Task: estimate the r2SCAN+rVV10 result for boron-doped wurtzite GaN (25% of cation sites) (stress-free, one quasi-random Ga36B12N48 cell, uniform polarization reversal through the layered hexagonal structure).
Answer: cell volume per cation at the saddle point 21.25 Å^3, axial ratio c/a of the saddle-point configuration 1.716 and theoretical band gap Eg (at the transition state) 2.53 eV

Task: estimate the HSE06//r2SCAN+rVV10 result for the H-terminated Si(111) surface, one H atop each top Si atom, after Cl substitution of 5.2 H nm⁻² (1.15 nm² cell) (remark: r2SCAN+rVV10 missed its lab check on level shifts).
Answer: change in vacuum level on surface modification, aligned to the potential in the slab interior 0.97 eV